Calculated properties

β-Si3N4(0001) with 6.0 NH2 and 6.0 NH per nm², reaction Al-N-H* + SiH2Cl2 → Al-N-SiH2Cl* + HCl (next cycle's ligand exchange; following N-H* + AlMe3 → N-AlMe2* + CH4 and then N-AlMe2* + NH3 → N-AlMe(NH2)* + CH4 and then N-AlMe(NH2)* + NH3 → N-Al(NH2)2* + CH4; the grafted Al is bonded to one N and two NH2 of the surface), 1.50 nm² cell / RPBE//r²SCAN+rVV10 (remark: r2SCAN+rVV10 missed its lab check on barriers) / reaction barrier with respect to the adsorbed initial state 0.43 eV / transition state energy ETS referenced to the non-interacting reactants -0.08 eV / Ea,rev (from adsorbed products) 0.06 eV / overall activation energy (maximum energy increase from any state to any later state, including desorption) 0.69 eV
V_As–2H complex near the Al2O3/Ga-terminated GaAs(001) interface, 1.7 Å into the GaAs from interface 1, its upper cation-terminated (001) face against Al2O3 / DFT-HSE06 (remark: one site in one model; a metastable level; the passivant doesn't stay bonded at the defect; the defect moves or rebonds away from this site; includes a wider rearrangement of the stack; its depth differs with its charge; this method missed its lab check) / +3/+2 CTL relative to the GaAs VBM 0.52 eV
α-cristobalite SiO2(101) with 4.9 single silanols per nm², band of the Si-O stretch of O bonded to Hf and Si (mixed with the antisymmetric Hf-O stretch of O bonded to Hf and Si; the lower in wavenumber of 2 such; one mode per cell) at the reacting site after the step Hf-O-H* + SiMe3(NMe2) → Hf-O-SiMe3* + HNMe2 (earlier: HfCl4 binds at O-H and loses Cl as HCl, then H2O replaces the grafted group's Cl with OH, releasing HCl (three times)), 1.6 nm² cell / r²SCAN+rVV10 (remark: not checked against measurements; the product may have lower forms) / surface-normal component of the infrared intensity per cell 110 km/mol
Zn_Sc in ScSi(010) (Sc termination, depth 4.8 Å), lattice constants c < a < b / rev-vdW-DF2 (remark: this method missed its lab check on pure metals) / E_sub (Zn replacing Sc, solid Zn and Sc as references) 2.67 eV
O vacancy in the vicinity of the a-SiO2/a-HfO2 interface (model no. 2), 5.3 Å into the amorphous SiO2 from interface 1, total charge 0, reaction: Si-Si + a free H atom → Si• + H-Si, or a bridge of H / DFT-r2SCAN (remark: one path at one site in one model; not checked against measurements) / ETS − EIS 0.08 eV / back-reaction barrier, Eb,rev 1.84 eV / reaction energy -1.76 eV
N replacing O near the interface of an amorphous Al2O3 layer on amorphous InGaZnO4, a-InGaZnO4 side of interface 2, d = 0.6 Å / DFT-r2SCAN (remark: one site in one model; a metastable level in HSE06; the glass itself may hold the carrier; includes a wider rearrangement of the stack; an unsure charge correction; its depth differs with its charge; the same calculation in HSE06 missed its lab check) / defect level (+5/+4) above EV of a-InGaZnO4 0.99 eV
a-InGaO (In:Ga = 2:1), In atom (bonded to 5 O; to 6 O without the defect; 2.59 Å from the defect) at an O vacancy (charge 0; the missing O was bonded to 2 In and 1 Ga; nearest metals Ga at 1.6 Å, In at 2.0 Å, In at 2.6 Å, In at 3.1 Å and In at 3.4 Å) / LAK on r²SCAN geometries (remark: such values missed their lab check, which had only other elements; a learned potential made the glass; the sign means little, as η is near 1) / ¹¹⁵In quadrupolar coupling constant C_Q 172 MHz
C_i near SiO2 on polar-face 4H-SiC (model 3), 3.6 Å into the 4H-SiC from interface 2, the C face, (000-1), of 4H-SiC against SiO2, bonded to 1 C + 3 Si at charge +2, bonded to 1 C + 3 Si at charge -2, Fermi level at the VBM of 4H-SiC, against graphite / DFT-r2SCAN (remark: one site in one model; includes a wider rearrangement of the stack; not converged with the cell's size; its depth differs with its charge; not checked against measurements) / E_f (q = -2) 9.17 eV
C (space group Fd-3m), Pt on C's site, net spin 2 μB at charge 0 and 3 μB at charge -1, in a metastable form at charge 0 / DD-r²SCAN (remark: such values missed their lab check) / vertical emission energy for radiative capture of an electron by the defect in charge state 0 1.57 eV / vertical optical transition energy for electron ionization at q = -1 1.98 eV / vertical PL energy, valence band hole captured by the defect at q = -1 3.60 eV / vertical optical ionization energy, hole to the valence band, initial charge state 0 4.01 eV
o-Hf0.5Zr0.5O2(100) on a-SiO2, added Al atom (bonded to 4 O at 1.76 to 1.89 Å; 1.6 Å into the orthorhombic Hf0.5Zr0.5O2 from the interface) at an O vacancy with 2 Al in place of Hf and Zr beside it (charge +2; 1.2 Å into the orthorhombic Hf0.5Zr0.5O2 from the interface) in a stack / HSE06 ΔSCF (remark: atoms' shifts narrowly missed their lab check; one small model of the interface; the alloy is an ordered stand-in) / core-level Al 2p binding energy (from the valence band maximum of orthorhombic Hf0.5Zr0.5O2, calibrated to one measured line) 72.41 eV
InSb (indium antimonide), interstitial silver atom (Ag_i) / DD-RSH-CAM (remark: a lower state may be missing; this method missed its lab check) / highest stable charge q 1 e / lowest value of q among the stable charge states 0.00 e
Fe (iron) (space group Im-3m, #229), cleavage through a sheet of Si on Fe sites in the (100) plane, Γ_Si = 3.22 nm⁻² (1 per 4 primitive 2D cells), cell charge q = 0, cleaved between atomic planes spaced by 1.39 Å / r²SCAN on rescaled PBEsol geometries (remark: the same calculation in PBEsol missed its lab check) / change in relaxed ideal work of fracture per Si atom (energy at the new surface minus that in the bulk, negative if embrittling) -0.18 eV / relative change in relaxed W_sep vs. the pure crystal -1.9 %
an extra Ge atom in phosphosilicate glass with one P to eight Si, charge 0, mean over cells' lowest sites / HSE06 on r²SCAN geometries (remark: not checked against measurements; the glass is a bond-switching model) / solution energy referenced to the isolated Ge atom -1.92 eV
wurtzite-structure Al0.67Sc0.33N containing 2.08 at.% zinc and 2.08 at.% hafnium relative to total cations, 0 GPa, one Al30Sc16HfZnN48 quasirandom supercell, spatially uniform +P to −P switching through P6_3/mmc / r²SCAN+rVV10 (remark: not checked against measurements) / polarisation switching barrier 72.7 meV per formula unit / energy of the switched state relative to the initial state, with the dopant sites unchanged 6.3 meV per formula unit / switched charge density along c divided by two (Ps) 107.6 μC/cm2
gas-phase electron-impact dissociative ionization e + ZrCl3(OAc) → ZrCl2(OAc)⁺ + Cl + 2e / CCSD(T)//ωB97X-D3(BJ) (remark: not checked against measurements) / thermochemical threshold at 0 K 11.49 eV
bare Al(111) surface, adsorbed product of the step Me* → CH2* + H* (earlier: Me is adsorbed alone), adsorbate coverage of 0.91 per nm² / r²SCAN on r²SCAN+rVV10 geometries (remark: the product may have lower forms) / work function of the adsorbate-covered surface 4.02 eV
reaction Co(Me-amd)2(g) → Co(s) + 2 CH3NCNCH3(g) + C2H4(g) + H2(g), Me-amd: N,N'-dimethylacetamidinate / optB88-vdW//rev-vdW-DF2 (remark: this method missed its lab check, putting depositions too far uphill) / free energy of reaction, ΔGr, at 200 °C and a partial pressure of 1 bar for each gas -0.11 eV
a-HfO2 with OH coverage of 6.7 nm⁻², Si atom (bonded to 3 Cl and Si, and to 2 O of the surface) of intact adsorbed Si2Cl6, adsorbate coverage of 0.84 per nm² / HSE06 ΔSCF on r²SCAN+rVV10 geometries (remark: not checked against measurements; one small patch, and a learned potential made the glass; at best metastable, as a reacted form is lower) / Si 2p3/2 binding energy shift relative to Si bonded to 3 Cl and Si in gas-phase Si2Cl6 -2.18 eV
aqueous conversion of [Cu(C3H4N2)3(H2O)2]²⁺ (square pyramidal, doublet, ligand bound by 3 ring N, protonated at ring N ×3) to [Cu(C3H4N2)3(H2O)3]²⁺ (octahedral, doublet, ligand bound by 3 ring N, protonated at ring N ×3), balanced by liquid water; ligand, in any protonation state: imidazole / PBE0-D3(BJ)/SMD//B3LYP-D4 with no outer waters (remark: not checked against measurements) / standard ΔG at 25 °C 9.6 kJ mol⁻¹
FE Hf0.5Zr0.5O2(111) (Pca2_1) between (111)-oriented rhodium plates with no voltage across them, 6 cation planes thick, ordered alloy, fcc Rh strained to fit the film, abrupt single-domain model, polarization counted from cubic fluorite, with 1/2 F added for each outermost cation at its top interface, polarized toward the top interface / LDA on r²SCAN+rVV10 geometries (remark: the same calculation in HSE06 missed its lab check; rough, as the potential in the film isn't linear; the film became distorted at an interface) / Schottky barrier for electrons ΦBn (P away from the contact) 1.90 eV / n-type SBH (polarization into the interface) 2.13 eV / Schottky barrier for holes ΦBp (P away from the contact) 2.15 eV / Φp (P pointing toward the interface) 1.92 eV
gas-phase reaction Rh(C2H4)2(acac) + CH3OH → RhH(C2H4)2(CH3O)(acac), acac: acetylacetonate / ωB97M-V//ωB97X-D3(BJ) (remark: this method missed its lab check on transition metals' reaction enthalpies) / ΔrH(298 K) 92.3 kJ mol⁻¹ / molar Gibbs energy change on reaction at 100 °C and a pressure of 1 bar 153.0 kJ mol⁻¹ / molar Gibbs energy change on reaction at 200 °C and a pressure of 1 bar 169.4 kJ mol⁻¹ / molar Gibbs energy change on reaction at 300 °C and a pressure of 1 bar 185.7 kJ mol⁻¹ / molar Gibbs energy change on reaction at 400 °C and a pressure of 1 bar 201.9 kJ mol⁻¹
glassy Si4O5N2, reaction Si-N + HBr → Si-Br + H-N of one molecule with one Si-N bond, average of 3 typical bonds / r²SCAN+rVV10 (remark: barely checked against measurements; a learned potential made the glass; probably about 0.2 eV too low, to judge by coupled cluster on molecules; many such bonds gave no path; at some sites the attacked bond doesn't fully break) / transition-state energy relative to the gas-phase molecule and pristine glass 1.66 eV / activation barrier ΔE‡ referenced to the molecule's most stable precursor state at the bond 1.66 eV
In-substituted perovskite SrZrO3 (1 In_Zr + 1 H_i per 8 f.u.), lowest-energy configuration found, zero stress, space group P1, pseudocubic axes with a ≤ b ≤ c / DFT-PBEsol (remark: not checked against measurements; includes local shifts around the defects) / average Zr polar off-centering along a 0.010 Å / avg. Zr polar shift ∥ b 0.005 Å / mean polar displacement Δ_Zr along c 0.021 Å
clean GaN(10-10) surface, surface Ga atom (bonded to 3 N, and to O of the adsorbate; 0.1 Å below the adsorbate-free surface's top heavy atom) beside reacted AlMe2(OiPr) (split into C4H10AlO (on Ga and N) and CH3 (on Ga)), adsorbate coverage of 1.01 per nm² / r²SCAN+rVV10 (remark: other products may be lower) / smallest bonded Ga–N distance 1.84 Å / d_max(Ga–N) 1.95 Å / Ga(surface)-O(adsorbate) bond distance 2.02 Å
one Sb adatom at the A step of Rh(111), the step with a square microfacet / transition-state theory on RPBE with PBEsol's prefactor (remark: the same calculation in r2SCAN+rVV10 missed its lab check on barriers) / step-edge diffusion hop rate per path along the lower side of the step at 25 °C 6700 s⁻¹ / step-edge diffusion hop rate per path along the lower side of the step at 100 °C 370000 s⁻¹ / step-edge diffusion hop rate per path along the lower side of the step at 250 °C 3.5e+07 s⁻¹ / step-edge diffusion hop rate per path along the lower side of the step at 400 °C 4.4e+08 s⁻¹
a-InGaO (In:Ga = 1:5), O atom (bonded to 1 In and 3 Ga at 1.87 to 2.19 Å), defect-free quenched configuration #8 / LAK on r²SCAN geometries (remark: such values missed their lab check; a learned potential made the glass) / C_Q (e²qQ/h) of ¹⁷O -1.48 MHz
abstraction Ga(CH3)3(g) + CF3(g) → Ga(CH2)(CH3)2(g) + CHF3(g) / transition-state theory with Eckart tunneling on PW6B95-D3(BJ)//ωB97X-D3(BJ) / log₁₀ of the rate coefficient in cm³ molecule⁻¹ s⁻¹ at 100 °C in the high-pressure limit -16.8 / log₁₀ of the rate coefficient in cm³ molecule⁻¹ s⁻¹ at 200 °C in the high-pressure limit -16.2 / log₁₀ of the rate coefficient in cm³ molecule⁻¹ s⁻¹ at 300 °C in the high-pressure limit -15.7 / log₁₀ of the rate coefficient in cm³ molecule⁻¹ s⁻¹ at 400 °C in the high-pressure limit -15.4
ordered Hf0.5Zr0.5O2 (space group Pc, #7), complex formed by magnesium substituting for hafnium and an interstitial hydrogen atom (Mg_Hf–H_i), polar orthorhombic phase, Hf and Zr in alternate (001) planes, charge 0, spin 1/2, about C1 symmetry, nucleus: O with 1 Hf at 2.00 Å, 1 Zr at 2.10 Å and 1 Mg at 2.13 Å, 2.65 Å from the atom with the most spin / DD-PBE0 on HSE06 geometries (remark: this charge is never the stable one) / ¹⁷O isotropic hyperfine coupling constant -8.67 MHz / A_dip(¹⁷O) (A∥ = A_iso + 2A_dip) -8.82 MHz / ¹⁷O quadrupole coupling constant -0.94 MHz / net unpaired spin inside the atomic Voronoi polyhedron 0.050 electrons
Al(Me-amd)(C2H5)2 dissociation on Al-terminated NiAl(100) (Al(Me-amd)(C2H5)2* → Al(C2H5)2* + Me-amd*), Me-amd: N,N'-dimethylacetamidinate / rev-vdW-DF2 (remark: this method missed its lab check) / saddle-point energy with respect to the gaseous reactant -2.43 eV
the gas-phase abstraction CoH(PF3)4 + CH3 → Co(PF3)4 + CH4 / ωB97M-V//ωB97X-D3(BJ) (remark: this method missed its lab check on transition metals' reaction enthalpies) / ΔrH(298 K) -158.0 kJ mol⁻¹ / molar Gibbs energy change on reaction at 100 °C and a pressure of 1 bar -162.6 kJ mol⁻¹ / molar Gibbs energy change on reaction at 200 °C and a pressure of 1 bar -163.3 kJ mol⁻¹ / molar Gibbs energy change on reaction at 300 °C and a pressure of 1 bar -163.6 kJ mol⁻¹ / molar Gibbs energy change on reaction at 400 °C and a pressure of 1 bar -163.7 kJ mol⁻¹
AlH(CH3)/Al3Ti(110) (Al-terminated, Al precoverage 17.1 nm⁻²), cell cross-section 1.4 nm^2 / rev-vdW-DF2 / Bader net charge Q_ads -0.29 e / ΔWF on adsorption -0.01 eV / upper end of the adsorbate's harmonic vibrational spectrum 3016 cm⁻¹
Ru(10-10) with a terrace F density of 1.1 per nm², etch step *RuF3 + *F → RuF4(g) (the Ru is an adatom, and takes F from the terrace), 0.92 nm^2 surface supercell / rev-vdW-DF2//r²SCAN+rVV10 (remark: not checked against measurements; a higher saddle may lie on the way; its electronic state is in doubt; r2SCAN+rVV10's magnetism here may be an artefact; the initial surface has a lower form) / reaction barrier 0.07 eV